Simulation summary

Within rev-vdW-DF2, the reaction W((CH3)3CN)(N(CH3)2)* → W(N(CH3)2)* + (CH3)3CN* on W(110) (remark: an earlier saddle may be higher; the saddle is mainly another motion than the bond's breaking) is found to have a r(W···C) of the scissile bond in the transition structure of 2.60 Å, a TS imaginary mode frequency with a frozen slab (absolute value) of 67 1/cm, a Bader charge on the adsorbate in the transition state (net) of -0.96 e and a zero-point energy correction to the forward activation energy of -0.03 eV.